When a H interstitial defect (H<sub>i</sub>) in m-ZrO<sub>2</sub> (M<sub>tot</sub> = 1 μ_B at q = 0, M<sub>tot</sub> = 0 μ_B at q = -1, metastable state at q = 0) is calculated with DD-r2SCAN (remark: one charge is never the lowest (negative U); the host also self-traps holes; such values missed their lab check), the free-to-bound emission linewidth at 0 K (hole capture in charge state -1) is 0.60 eV. We ran LAK on r2SCAN geometries on a Zn atom (bonded to 4 O; 3.19 Å from the defect) at interstitial H (charge +1; as a hydroxyl; nearest metals Zn at 2.5 Å, In at 2.5 Å, Zn at 2.8 Å, In at 2.8 Å and Zn at 2.8 Å) in a-In–Ga–Zn–O with cation ratio In:Ga:Zn = 1:3:6 (remark: such values missed their lab check; a learned potential made the glass) and found that its C_Q(⁶⁷Zn) is -15.0 MHz. We ran PBEsol on r2SCAN+rVV10 geometries on a short-circuited metal-insulator-metal stack of Mo(110), monoclinic P21/c HfO<sub>2</sub>(001) and Mo(110) (8 cation planes thick, clamped to the polar phase's lattice, twofold axis a along the polar phase's long axis, bcc Mo strained to fit the film, abrupt single-domain model) (remark: not checked against measurements) and found that its energy relative to the same capacitor with the film in the polar phase is -26 meV per formula unit and its part of the energy relative to the polar capacitor that comes from the two interfaces and the field is 0.27 J/m². We ran transition-state theory on rev-vdW-DF2//r2SCAN+rVV10 on the reaction Hthd → thd* + H* (by O-H scission, opening one of the surface's Si-O bonds; Hthd = 2,2,6,6-tetramethyl-3,5-heptanedione (enol)) on a-SiO<sub>2</sub> (4.1 OH/nm²) (10 Pa gas pressure, 1.45 nm² cell) (remark: this method missed its lab check on sticking probabilities; one patch of a glass that a learned potential made; the product can fall back, so it assumes a further step that takes 1 s; the slab has a lower form; with estimated vibrations) and found that its lg(r<sub>net</sub> / s⁻¹) per site, competing pathways excluded, T = 150 °C is -11.0, its lg(r<sub>net</sub> / s⁻¹) per site, competing pathways excluded, T = 250 °C is -11.9, its lg(r<sub>net</sub> / s⁻¹) per site, competing pathways excluded, T = 350 °C is -12.5 and its lg(r<sub>net</sub> / s⁻¹) per site, competing pathways excluded, T = 450 °C is -12.9.